DFT results

rev-vdW-DF2 gives O adatom on Si-terminated TaSi₂(101̄2) at an Si precoverage of 15.7 nm⁻² (surface cell area 1.53 nm²) (remark: the surface itself rearranges; the layer rearranges into a lower form than its reference; the layer has a lower arrangement that the search missed; the layer is metastable) a shortest bond from adsorbate O to surface Si of 1.67 Å.